Computed values

Task: estimate the HSE06 on r²SCAN+rVV10 geometries result for monolayer CuLaP2S6 in the CuInP2S6 structure (homogeneous switching at fixed cell) (remark: not checked against measurements; not at this method's own saddle).
Answer: uniform polarization reversal barrier 269.02 meV per 10-atom cell

Task: estimate the r²SCAN result for a CuInP2S6-type monolayer of CuInP2Se6 (at +4% biaxial strain, uniform polarization reversal at fixed lattice) (remark: not checked against measurements).
Answer: uniform polarization reversal barrier 155.20 meV per 10-atom cell